DFT results

Formula & Space group & Theory & Remark & Result \\
\hline
Al2 Ga1 In2 N7 Sc2 & Cm, No. 8 & PBEsol & doubtful: the cell and its end members may not have kept one structure & mixing energy relative to Sc$_2$In$_2$Ga$_3$N$_7$ and Sc$_2$In$_2$Al$_3$N$_7$ in the Cm structure 2.018 meV/atom \\
Cl1 I1 P1 Sb1 Sr4 & P2/m, No. 10 & PET-MAD-S 1.6 (machine-learned potential) & - & mean atomic volume 35.4 A^3/atom \\